the MnCo4Ni8 (100) surface (C2/m, monoclinic) (slab thickness = 7.8 Å) was studied in DFT-r2SCAN, where its density of states within about 0.2 eV of the Fermi level equals 0.945 states/eV per atom, its spin polarisation near the Fermi level equals -70.33 % and its largest spin moment on one atom equals 3.609 μB.
the AuZn (001) surface (P213, cubic) (slab thickness = 7.5 Å) was studied in DFT-PBEsol (remark: doubtful), where its density of states within about 0.2 eV of the Fermi level equals 0.272 states/eV per atom.
Within N12, the Ca4Zn3In (100) surface (I4/mmm, tetragonal) (slab thickness = 5.2 Å) is found to have a density of states within about 0.2 eV of the Fermi level of 0.681 states/eV per atom.
Within DFT-PBEsol, the CoCuO3 (11-20) surface (R-3, rhombohedral) (slab thickness = 9.7 Å) (remark: doubtful) is found to have a density of states within about 0.2 eV of the Fermi level of 0.755 states/eV per atom, a spin polarisation near the Fermi level of -15.62 % and a largest spin moment on one atom of 0.795 μB.
Within DFT-r2SCAN, the Ag3ZnIn8 (111) surface (Pm-3m, cubic) (slab thickness = 7.5 Å) (remark: doubtful) is found to have a density of states within about 0.2 eV of the Fermi level of 0.363 states/eV per atom.
The (110) surface of RuPt (P4/mmm) (11.4 Å film) was studied in vdW-DF3-opt1, where its density of states within about 0.2 eV of the Fermi level equals 1.441 states/eV per atom.
the Sn3Sb2As (110) surface (I4/mmm, tetragonal) (slab thickness = 12.0 Å) was studied in SCAN+rVV10, where its density of states within about 0.2 eV of the Fermi level equals 0.387 states/eV per atom.
the HfFeP (100) surface (Pnma, orthorhombic) (slab thickness = 12.4 Å) was studied in MS-PBEl, where its density of states within about 0.2 eV of the Fermi level equals 0.680 states/eV per atom.
the ordered SrMg0.5Zn0.5 (11-20) surface (R3m, rhombohedral) (slab thickness = 7.1 Å) was studied in DFT-PBEsol, where its density of states within about 0.2 eV of the Fermi level equals 0.988 states/eV per atom.
the PtPd3 (11-20) surface (P-6m2, hexagonal) (slab thickness = 5.5 Å) was studied in optB88-vdW, where its density of states within about 0.2 eV of the Fermi level equals 1.935 states/eV per atom.
BeAg2SnTe4 (I-42m) was studied in DFT-PBEsol, where its density of states within about 0.2 eV of the Fermi level equals 0.206 states/eV per atom, its shear modulus (Hill average) equals 15.86 GPa, its Young's modulus (Hill average) equals 42.93 GPa, its elastic constant C11 equals 60.29 GPa, its elastic constant C12 equals 41.94 GPa and its elastic constant C13 equals 42.26 GPa.
Within rVV10, a two-dimensional (2D) nanosheet of NbW4S10 (Cm, monoclinic) (2L) is found to have a density of states within about 0.2 eV of the Fermi level of 0.273 states/eV per atom.